Computed values

Task: estimate the r2SCAN result for LaRh2Al9 (I41/amd).
Answer: average La Bader charge 1.34 e, average Rh Bader charge -4.15 e and average Al Bader charge 0.77 e

Q: What does r2SCAN give for Ca₂AsN₃ (Cmce)?
A: The average Ca Bader charge is 1.51 e, the average As Bader charge is 2.16 e and the average N Bader charge is -1.73 e.